DFT results

Formula	Case	Theory	Remark	Result
•As≡Ga3 dangling bond with an added H, near the interface of HfO2 on GaAs(110)	1.1 Å into the GaAs from interface 2, the lower (110) face of GaAs against HfO2	r2SCAN	one site in one model; a lower structure may be missing; the passivant doesn't stay bonded at the defect; the defect moves or rebonds away from this site; its depth differs with its charge; not checked against measurements	binding energy (positive if bound) relative to a free H atom (charge -1 before and after) 1.69 eV
bare CoSi2(111), ending in a Si-Co-Si trilayer	ordered monolayer of the carboxylic acid C9H18O2 (R-COOH → RCOO* + ½ H2, R = octyl)	r2SCAN+rVV10 on rev-vdW-DF2 geometries	this kind of calculation missed its lab check; at one density or more, includes a rearrangement of the surface	packing density with the lowest energy per molecule (out of 3.28, 4.1 and 5.47) 4.10 molecules/nm²